compound	symmetry	system	theory	remark	result
(0001) face of alpha-quartz SiO₂ bearing 9.7 fluorine atoms per square nanometer	-	etch step (*O)SiF3 + HF(g) + H2O(g) → *OH + H2O(g) + SiF4(g) (HF breaking the last Si-O back bond, with H2O as the proton's relay; once the site has reacted with 1 HF), 1.44 nm² cell	HSE06-D3(BJ)//r²SCAN+rVV10 with a ωB97M-V cluster correction	r2SCAN+rVV10 missed its lab check on barriers; a higher saddle may lie on the way; the saddle covers only a later part of the step	intrinsic activation barrier (referenced to the adsorbed reactants) 0.97 eV; transition-state energy relative to the separated reactants 0.30 eV; ΔE_overall (maximum of later-state minus earlier-state energy, incl. desorption) 1.02 eV
alpha-Al2O3	R-3c	vacancy of Al next to interstitial H, charge -1, spin 1/2, about C1 symmetry, nucleus: O with 3 Al at 1.78 to 1.86 Å and 1 H at 2.04 Å, 3.14 Å from the atom with the most spin	HSE06	-	p-orbital spin population in the atom's PAW sphere 0.014 electrons
clean Cu(100)	-	C atom (bonded to H, N and C, and to Cu of the surface; one of 2 alike) of intact adsorbed pyridine, coverage 0.99 per nm²	r²SCAN on r²SCAN+rVV10 geometries	-	C Bader charge (ground state) 0.38 e; C Bader charge (core-hole state, incl. hole charge) -0.84 e; number of electrons gained by the adsorbate on core-hole formation from Bader analysis, which overestimates the charge transfer 0.94
gas-phase dissociation n-C4F9 → 1-C4F8 + F	-	parent molecule: nonafluorobutyl radical	r²SCAN-D4//ωB97X-D3(BJ)	not checked against measurements	bond dissociation energy at 0 K 2.65 eV
bare RuAl(110)	-	surface Ru atom (bonded to 6 Al and 4 Ru, and to Cl and Hf of the adsorbate; 0.2 Å above the adsorbate-free surface's top heavy atom) beside reacted HfCl4 (split into Cl3Hf (on Al and Ru) and Cl (on Al and Ru)), coverage 1.00 per nm²	PBEsol ΔSCF on r²SCAN+rVV10 geometries	its lab check passed, but had no case like this; other products may be lower	Ru 3d5/2 binding energy shift relative to the substrate peak 0.15 eV
gallium monoarsenide	F4̄3m	in tension along [111], other stresses relaxed	PBEsol	not checked against measurements	engineering strain corresponding to the ideal tensile strength 16 %
wurtzite GaN	P63mc	Zn migration by the vacancy mechanism, path: the lowest for long-range travel within one plane, on Ga's site, paired with a vacancy of Ga, charge -4	PBEsol	the pair may not be bound; a rival form or path lies close; not checked against measurements	activation volume for migration (positive when the barrier increases with pressure) -2.4 Å3; ∂Em/∂ε_biax in the (001) plane, tensile strain positive 59 meV/%; lowest (signed) strain coefficient of the migration energy among orientations, under uniaxial tension along [100] -43 meV/%; (∂Em/∂ε)_max over orientations, uniaxial stress along [100], tension positive 118 meV/%
reaction Mo(CH2CHCH2)Cp(CO)2* → MoCp(CO)2* + CH2CHCH2* on Mo(110) precovered with 1.1 (Cp) per nm²	-	1.75 nm² cell	optB88-vdW//rev-vdW-DF2	the same calculation in rev-vdW-DF2 missed its lab check on clean surfaces' barriers; it may split as it lands; the saddle has no imaginary mode on a rigid slab	activation energy (Ea) relative to the adsorbed reactant state 0.04 eV